Computed values

Y2Ir3Ge [R-3m] by r2SCAN → distance between the nearest iridium and germanium atoms 2.56 Å, distance between the nearest yttrium and iridium atoms 2.96 Å
Ta2Ni2GeSi [Pmc21] by r2SCAN → distance between the nearest nickel and silicon atoms 2.27 Å, distance between the nearest nickel and germanium atoms 2.34 Å, distance between the nearest tantalum and silicon atoms 2.63 Å
Sc2Co12Si7 [P-6] by r2SCAN → distance between the nearest cobalt and silicon atoms 2.17 Å, distance between the nearest scandium and silicon atoms 2.82 Å
Ca6In3Al [P21/m] by r2SCAN → distance between the nearest calcium and aluminum atoms 3.06 Å, distance between the nearest calcium and indium atoms 3.22 Å